Calculated properties

Compound	Space group	Functional	Result
Ba$_4$As$_2$I	R$\bar{3}$m	r2SCAN+rVV10	atomic volume 46.2 A^3/atom
MgPt$_{15}$Si$_{24}$	P3m1	r²SCAN	mass per unit volume 9.35 g/cm3; energy relative to the most stable decomposition products 76 meV/atom; cohesive energy per atom 5.44 eV per atom; D(E$_F$) 0.23 per eV per atom
(111) Cr3Si-type Nb$_3$Al surface	-	r²SCAN	work function Φ 3.85 eV
AgZnGaSe3	Cm	r²SCAN	magnetic moment per atom 0.00 μB per atom